monoclinic Li$_6$TiW(O$_2$)$_8$ [C2/m, no. 12] | DFT-r2SCAN | ΔE$_f$: -1.33 eV/atom
hexagonal nickel monophosphide [P6$_3$/mmc, no. 194] | DFT-r2SCAN | ΔE$_f$: -0.42 eV/atom